RPBE on r2SCAN geometries run on NiSi (Pnma), Mg diffusing by the vacancy mechanism, substitutional on the Si site, paired with a Si vacancy, b < a < c setting (remark: the same calculation in r2SCAN missed its lab check; an upper bound) finished: activation energy of diffusion at a fixed vacancy concentration = 1.36 eV
scalar-relativistic LDA run on potassium–tin neutral-atom pair in isolation, pair energy minus the sum of the isolated-atom energies, lowest state found (remark: not checked against measurements) finished: interaction potential at an internuclear distance of 0.25 Å = 9837.6 eV, interaction potential at an internuclear distance of 0.3 Å = 6524.9 eV, interaction potential at an internuclear distance of 0.35 Å = 4398.8 eV, interaction potential at an internuclear distance of 0.4 Å = 3087.8 eV, interaction potential at an internuclear distance of 0.45 Å = 2241.1 eV, interaction potential at an internuclear distance of 0.5 Å = 1674.8 eV
HSE06 + Boltzmann transport with a constant mean free path run on IrSb (P63/mmc), r2SCAN structure (remark: the same calculation in r2SCAN missed its lab check; the lattice has imaginary phonons at 295 K in one or more functionals) finished: apparent carrier concentration from the magnitude of the mean Hall coefficient at 295 K = 27.1 ×10²² cm⁻³, 295 K Hall mobility per nm of MFP = 0.226 cm2/V·s
PBEsol ΔSCF on r2SCAN+rVV10 geometries run on Mo(110) with half a monolayer of O adsorbed at three-fold hollows in a (2×1) pattern, C atom (bonded to 3 H and N; one of 2 alike) of intact adsorbed HNMe2, θ = 0.89 nm⁻² (remark: not checked against measurements) finished: core-level C 1s binding-energy shift (relative to C bonded to 3 H and N in gaseous HNMe2, after adding the adsorbate-free surface's work function) = -0.60 eV
DFT (LDA) run on perovskite-phase SrGeO3, sp. gr. I4/mcm, zero applied stress, pseudo-cubic basis with c ≥ b ≥ a (remark: the same calculation in r2SCAN+rVV10 missed its lab check; its symmetry isn't settled; the gap is narrow, which makes responses unsure) finished: soft-mode fraction of the ionic dielectric tensor component ε_ion,aa = 0.20, Δε_soft/ε_ion along b = 0.20, fractional soft-mode contribution to ε_ion along c = 0.14
r2SCAN+rVV10 run on Si(100)-(2×1), with one F on each dimer atom, etch step (*Si)2(*SiF)Si• + HCl(g) → (*Si)2(*SiF)SiCl + H(g) (the dangling bond taking Cl from HCl), 1.18 nm² cell finished: barrier ZPE correction (referenced to the adsorbed initial state) = -0.17 eV, zero-point energy difference, transition state minus isolated reactants = -0.12 eV, zero-point energy correction to the adsorption energy prior to reaction = 0.05 eV, zero-point contribution to ΔE_rxn from separated reactants to separated products = -0.14 eV
ωB97M-V//r2SCAN+rVV10 run on HCl adsorbed on amorphous HfO2 with 6.7 OH per nm², coverage 0.84 per nm², intact (remark: not checked against measurements; one small patch, and a learned potential made the glass; at best metastable, as a reacted form is lower in r2SCAN+rVV10) finished: binding energy to the surface (negative if bound) = -0.43 eV
one-shot HSE06 on r2SCAN+rVV10 orbitals and geometries run on a free-standing (101) film of 6 cation layers cut from rutile (P42/mnm) TiO2, 2×1 cell, with 5 H2O taken up on each face per 50 Å² cell (remark: not checked against measurements; some molecules are loosely bound and turn easily; sensitive to the arrangement of H; one-shot gaps come out too wide in this compound; the k-mesh can miss a band edge) finished: electron affinity from the bulk band edge for the surface with the higher vacuum level = 3.01 eV, bulk-referenced electron affinity (lower-vacuum-level side) = 2.75 eV
DFT-r2SCAN run on amorphous In-Ga-Zn oxide (In:Ga:Zn = 2:2:1), O atom (bonded to 1 In and 2 Zn; 1.82 Å from the defect) at interstitial H (charge -1; as a hydroxyl; nearest metals Zn at 2.5 Å, In at 2.6 Å, In at 2.6 Å, Zn at 2.9 Å and Ga at 3.0 Å) (remark: such values missed their lab check; a learned potential made the glass; metals trap two of the electrons, and in HSE06 such forms are almost never as stable as charge +1; includes a lasting rearrangement of the glass) finished: ¹⁷O quadrupolar coupling constant C_Q = 4.23 MHz, asymmetry ηQ of the quadrupole coupling tensor = 0.38
r2SCAN+rVV10 run on pseudomorphic Mg on clean cubic TaN(100) (remark: this method missed its lab check on wetting; a soft, vacancy-free slab, unlike the real crystal; the slab's layers can slide, which moves energies by 0.2 eV) finished: layer 3 addition energy per atom, relative to the equilibrium bulk metal = 0.02 eV
r2SCAN-D4//ωB97X-D3(BJ) run on gaseous BF(NH2)2, name: diaminofluoroborane (remark: this method's mean absolute error is over its lab check's limit) finished: first vertical ionization energy = 9.38 eV
LAK on r2SCAN geometries run on a-InGaO (In:Ga = 1:5), Ga atom (neighbours O at 1.85, 1.88 and 1.90 Å; nearest metal Ga at 3.18 Å; 2.13 Å from the defect) with the most spin in its sphere at interstitial H (charge 0; as a hydroxyl; nearest metals Ga at 2.1 Å, Ga at 2.4 Å, In at 2.7 Å, Ga at 2.7 Å and Ga at 3.3 Å) (remark: a learned potential made the glass; this form is never the stable one in HSE06) finished: s-orbital spin population in the atom's PAW sphere = 0.151 electrons, np↑ − np↓ within the atomic PAW sphere = 0.120 electrons, net spin of d character in the atom's projector augmented-wave sphere = 0.008 electrons